DFT results

* Ac2MgO4 (001) surface in #139: r²SCAN ionization potential 4.34 eV